1. Pu2Rh2In in P4/mbm, #127, (100) facet, 3.7 Å film: PBEsol+SOC surface energy σ 1.50 J/m2
2. YMoN3 in P2_1/m, #11: r2SCAN effective mass of electrons 0.87 m0
3. rubidium hexabromotellurate (Rb2TeBr6) in I4/m, #87, (101) facet, 6.2 Å film: HSE06 valence band maximum below the vacuum level 6.65 eV
4. Cs3RhF6 in R-3, #148, neutral fluorine monovacancy (V_{F}), 30-atom cell, from the pure elements: SevenNet-l3i5 (machine-learned potential) ΔEf 3.93 eV
5. La6IrTe2 in P31m, Se substituting for Te, 1 in 6: HSE06 mean density of states in a window of roughly ±0.4 eV centred on EF 0.789 states/eV per atom
6. GaAlPAs in P3m1, neutral As-on-Al antisite, 36-atom cell: r2SCAN average nearest-neighbor outward relaxation at the defect site 0.131 Å, maximum displacement of a host atom from its unrelaxed position 0.160 Å
7. Mg2AgInSe4 in I-42m, #121, silicon dopant on an indium site (Si_{In}), 1 in 5: TM (remark: doubtful: it includes the strain energy of another functional's geometry) substitution energy E_sub 1.77 eV
8. TiW2Mn in F-43m, #216, molybdenum dopant on a manganese site (Mo_{Mn}), 1 in 8: r2SCAN length of lattice vector a 6.167 Å, mean dopant–neighbour distance over the 8 closest atoms 2.704 Å, relative change in mean atomic volume 1.129 %
9. Ag2CuInSe4 in I-42m, #121, (100) facet, 10.7 Å film: optB88-vdW mean density of states in a window of roughly ±0.2 eV centred on EF 0.491 states/eV per atom
10. Y2SiS in I4_1/amd, #141: HSE06 K0 78 GPa
11. Na2Li2RuO4 in C2/m, #12, nickel dopant on a lithium site (Ni_{Li}), 1 in 6: PBEsol (remark: not the ground state; doubtful: the cell isn't fully relaxed) total magnetic moment per cell 7 μ_B, highest spin moment of any atom 1.208 μ_B
12. HfPd8Al2 in Immm, #71, (010) facet, 10.3 Å film: MS-B86bl (remark: doubtful: it includes the strain energy of another functional's geometry) surface energy σ 1.89 J/m2
13. MgBe2Zn2S5 in R3m, (11-20) surface, 7.3 Å film: r2SCAN valence band maximum below the vacuum level 6.46 eV
14. Nb2FePd in P4/mmm, #123, nickel dopant on an iron site (Ni_{Fe}), 12.5% Ni: PBEsol mean density of states in a window of roughly ±0.4 eV centred on EF 0.921 states/eV per atom
15. half-Heusler HfRuSb, (110) facet, 4.4 Å film: HSE06 calculated energy gap 0.00 eV
16. WMo2Se3Te3 in Cm, sheet, 1 layer: HSE06+D3 calculated minimum direct band gap 1.823 eV
17. Ni4AgAl5 in P4/mmm, #123, (110) facet, 4.1 Å film: HSE06 (remark: doubtful: it includes the strain energy of another functional's geometry) surface energy σ 1.57 J/m2
18. β-lithium aluminum hydride, (001) facet, 10.4 Å film: PBEsol surface energy σ 0.24 J/m2
19. Au2In2SnSb in P-4m2, Bi substituting for Sb, 1 in 4: r2SCAN+SOC mean density of states in a window of roughly ±0.4 eV centred on EF 0.376 states/eV per atom
20. Sr2CaGa2Ge2 in Immm, #71: r2SCAN+SOC calculated energy gap 0.00 eV
21. Nb8CN3 in P-3m1, O substituting for N (site 2 of 2), 1 in 12: r2SCAN length of lattice vector a 3.129 Å, c 19.54 Å, mean dopant–neighbour distance over the 6 closest atoms 2.219 Å, relative change in mean atomic volume 0.044 %
22. SrMgRh2Ge2 in P4mm: r2SCAN length of lattice vector a 4.099 Å, c 7.349 Å
23. La2Cu2Ga in P4/mbm, (101) surface, 7.0 Å film: WC mean density of states in a window of roughly ±0.2 eV centred on EF 0.800 states/eV per atom
24. ZrRuFeSn in F-43m, #216, neutral tin monovacancy (V_{Sn}), 32-atom cell: PBEsol mean density of states in a window of roughly ±0.4 eV centred on EF 0.986 states/eV per atom, spin polarization near EF -23.10 %, total magnetic moment per cell 2.097 μ_B, highest spin moment of any atom 0.667 μ_B
25. ZrNbSb in Pnma, #62, (100) facet, 3.7 Å film: r2SCAN+SOC (remark: doubtful) mean density of states in a window of roughly ±0.2 eV centred on EF 0.829 states/eV per atom
26. BaYP2O8 in P-3m1, #164, chlorine dopant on an oxygen site (Cl_{O}) (1-fold site), 1 in 24: PBEsol mean density of states in a window of roughly ±0.4 eV centred on EF 0.650 states/eV per atom
27. MgSn5 in P-62m, #189, (10-10) facet, 9.8 Å film: BEEF-vdW calculated energy gap 0.00 eV
28. Rb2Cu2ZrS4 in C2/m, (010) surface, 7.6 Å film: HSE06 valence band maximum below the vacuum level 4.81 eV
29. LaYRuCu in F-43m, #216, (110) facet, 4.9 Å film: PBEsol WF 2.77 eV
30. Nb2Ru6B in Fm-3m, #225, (111) facet, 13.6 Å film: r2SCAN+D3(BJ)-ATM WF 4.99 eV
31. Rb2CdO2 in Pbcn, (001) surface, 6.3 Å film: PBEsol+D3 (remark: doubtful: it includes the strain energy of another functional's geometry) surface energy σ 0.49 J/m2
32. Sr2BiF2 in I4/mmm, #139: r2SCAN+SOC cell volume per atom 23.8 Å³ per atom